Computed values

We ran DFT-LDA on orthorhombic MoTa in Cmmm (+0.75% biaxial strain in the (100) plane) and found that its electronic DOS in a window of about ±0.2 eV centered on the Fermi energy is 0.723 states/eV per atom and its average v$_{F}$ is 6.546 10⁵ m/s. We ran r2SCAN meta-GGA on cubic AuBiIn in F$\bar{4}$3m and found that its electronic DOS in a window of about ±0.2 eV centered on the Fermi energy is 0.563 states/eV per atom. When tetragonal Cd$_{2}$InO$_{2}$P in I4/mmm is calculated with revTPSS, the electronic DOS in a window of about ±0.2 eV centered on the Fermi energy is 0.099 states/eV per atom. When a 2D sheet of MoTe$_{4}$W (+4% biaxial strain in its plane) is calculated with GGA-PBEsol (remark: doubtful), the electronic DOS in a window of about ±0.2 eV centered on the Fermi energy is 0.215 states/eV per atom.